Computed values

According to r2SCAN, Ti5AlSb2 (C2/c) has a density of states within about 0.4 eV of the Fermi level of 0.841 states/eV per atom.
At the PET-MAD-S 1.6 (machine-learned potential) level, the neutral Y_i defect in Y2Au2In (P4/mbm) (supercell size: 30 atoms, reference: pure elements) shows a formation energy of 1.1 eV.
At the PBEsol level, a neutral C vacancy (site 6 of 8) in ZrSiC2 (P3m1) (48-atom cell) shows a largest shift of a host atom of 0.216 Å.
According to rMS-RPBEl, ScHfCuGa(110) (F-43m) (film 9.2 angstroms in thickness) has a work function of 3.8 eV.
At the MACE-MPA-0 (machine-learned potential) level, ilmenite-type calcium metastannate(11-20) (film 5.5 angstroms in thickness) shows a surface energy of 1.1 J/m².
At the PBEsol level, the neutral Va_W defect (next to 4 Mo, 4 Ni and 4 W) in ordered W1.5Mo1.5Ni (P4mm) (supercell size: 32 atoms, reference: pure elements) shows a formation energy of 2.5 eV.
At the OFR2 level, V4Cr3Ir (P4/mmm) shows a density of states within about 0.4 eV of the Fermi level of 0.607 states/eV per atom.
According to PBEsol+DMFT, RhPd4Ni4(100) (I4/mmm) (film 7.9 angstroms in thickness) has a largest lasting moment of a d shell in the paramagnet of 0.606 μB, a largest instantaneous moment of a d shell of 1.266 μB and a mass enhancement of the quasiparticles of 2.170.